## Si3N4/Al0.25Ga0.75N (polar faces), N vacancy (charge 0; spin moment 1 μB; 5.8 Å into the Al0.25Ga0.75N from the interface at the N face (000-1) of Al0.25Ga0.75N; nearest its centre are Al at 1.8 Å, Ga at 1.8 Å and Ga at 1.9 Å) in a stack
PBEsol on HSE06 geometries results
remark: atoms' shifts narrowly missed their lab check; one small model of the interface
initial-state Al 2p binding energy shift due to the defect, for a single atom 1.8 Å from the defect centre: 0.50 eV
initial-state Ga 2p binding energy shift due to the defect, for a single atom 1.8 Å from the defect centre: -0.08 eV
initial-state Ga 2p binding energy shift due to the defect, for a single atom 1.9 Å from the defect centre: -0.11 eV
initial-state Al 2p binding energy shift due to the defect, for a single atom 2.5 Å from the defect centre: 0.27 eV
N 1s initial-state CLS induced by the defect, mean over 2 atoms at a distance of 3.1 Å from the defect centre, 3rd highest in value among 3 atom classes at that distance: -0.03 eV
defect-induced chemical shift of the nitrogen 1s binding energy (initial state, one atom, 2nd highest value among 3 environments at 3.1 Å from the defect centre): 0.01 eV

## Al0.25Ga0.75N(0001)–Al2O3 interface structure, O vacancy (charge +1; spin moment 1 μB; 3.0 Å into the amorphous Al2O3 from the interface at the Ga face (0001) of Al0.25Ga0.75N; nearest its centre are Al at 2.0 Å, Al at 2.2 Å and O at 2.2 Å) in a stack
PBEsol on HSE06 geometries results
remark: atoms' shifts narrowly missed their lab check; one small model of the interface; the glass has partly ordered
initial-state Al 2p binding energy shift due to the defect, for a single atom 3.1 Å from the defect centre: 0.31 eV
initial-state Al 2p binding energy shift due to the defect, for a single atom 3.3 Å from the defect centre: 0.49 eV

## amorphous Al2O3/amorphous InGaZn4O7 heterostructure, Zn on Al's site (charge -1; 2.1 Å into the amorphous Al2O3 from the interface; nearest its centre are Zn at 0.0 Å, O at 1.9 Å and O at 1.9 Å) in a stack
PBEsol on HSE06 geometries results
remark: atoms' shifts narrowly missed their lab check; one small model of the interface
defect-induced initial-state Al 2p binding-energy shift for one atom 2.9 Å from the defect center (higher-valued of 2 site types at that distance): -0.53 eV
initial-state Al 2p binding energy shift due to the defect, for a single atom 3.0 Å from the defect centre: -0.30 eV
initial-state Zn 2p BE shift due to the defect for the atom with the lower of 2 distinct values 3.1 Å from its center: -0.50 eV
defect-induced initial-state Zn 2p binding-energy shift for one atom 3.1 Å from the defect center (higher-valued of 2 site types at that distance): -0.38 eV
initial-state Al 2p binding energy shift due to the defect, for a single atom 3.1 Å from the defect centre: -0.57 eV
initial-state O 1s binding energy shift due to the defect, for a single atom 3.3 Å from the defect centre: -0.31 eV

## amorphous Al2O3 capacitor with Mo(110) electrodes and 6.2 excess O atoms per nm², Y on Al's site (2.4 Å into the amorphous Al2O3 from the electrode's outer plane; nearest its centre are Y at 0.0 Å, O at 2.1 Å and O at 2.1 Å) in a stack
PBEsol on r2SCAN geometries results
remark: atoms' shifts narrowly missed their lab check; one small model of the interface; the stack has a lower, rebuilt form
initial-state Al 2p binding energy shift due to the defect, for a single atom 3.0 Å from the defect centre: -0.18 eV
initial-state Al 2p binding energy shift due to the defect, for a single atom 3.2 Å from the defect centre: -0.28 eV
initial-state Mo 3d binding energy shift due to the defect, for a single atom 3.2 Å from the defect centre: -0.08 eV
initial-state O 1s binding energy shift due to the defect, for a single atom 3.2 Å from the defect centre: 0.08 eV
initial-state Mo 3d binding energy shift due to the defect, for a single atom 3.3 Å from the defect centre: 0.05 eV
initial-state O 1s binding energy shift due to the defect, for a single atom 3.3 Å from the defect centre: -0.01 eV

## Al2O3-covered 4H-SiC(0001), O vacancy (charge 0; 1.8 Å into the amorphous Al2O3 from the interface at the C face (000-1) of 4H-SiC; nearest its centre are Al at 1.5 Å, Al at 1.8 Å and Al at 1.9 Å) in a stack
PBEsol on HSE06 geometries results
remark: atoms' shifts narrowly missed their lab check; one small model of the interface
initial-state Al 2p binding energy shift due to the defect, for a single atom 1.5 Å from the defect centre: -0.09 eV
initial-state Al 2p binding energy shift due to the defect, for a single atom 1.8 Å from the defect centre: -0.15 eV
initial-state Al 2p binding energy shift due to the defect, for a single atom 1.9 Å from the defect centre: 0.21 eV
initial-state O 1s binding energy shift due to the defect, for a single atom 2.4 Å from the defect centre: 0.36 eV
initial-state O 1s binding energy shift due to the defect, for a single atom 2.5 Å from the defect centre: 0.04 eV
initial-state O 1s binding energy shift due to the defect, for a single atom 2.6 Å from the defect centre: 0.07 eV

## Al2O3 on In0.5Ga0.5As(001) (As-term.), As dangling bond (backed by one Al, one Ga and one In) with O in place of the As (charge 0; 0.7 Å into the In0.5Ga0.5As from the interface; nearest its centre are O at 0.0 Å, Al at 1.7 Å and Ga at 1.8 Å) in a stack
PBEsol on HSE06 geometries results
remark: atoms' shifts narrowly missed their lab check; one small model of the interface; the alloy is an ordered stand-in
initial-state Al 2p binding energy shift due to the defect, for a single atom 1.7 Å from the defect centre: -0.65 eV
initial-state Ga 2p binding energy shift due to the defect, for a single atom 1.8 Å from the defect centre: -0.37 eV
initial-state O 1s binding energy shift due to the defect, for a single atom 2.9 Å from the defect centre: -0.31 eV
initial-state O 1s BE shift due to the defect for the atom with the lower of 2 distinct values 3.0 Å from its center: -0.29 eV
defect-induced initial-state O 1s binding-energy shift for one atom 3.0 Å from the defect center (higher-valued of 2 site types at that distance): -0.23 eV
initial-state O 1s binding energy shift due to the defect, for a single atom 3.3 Å from the defect centre: -0.11 eV